- In<sub>2</sub>Ga<sub>2</sub>PSb<sub>3</sub> (11-20) (P3m1), 6.5 Å film: r²SCAN ionization potential 5.19 eV
- NiTe (R3m), Se substituting for Te, 1 in 15: r²SCAN+SOC density of states N(E) averaged over approximately E<sub>F</sub> ± 0.4 eV 0.528 states/eV per atom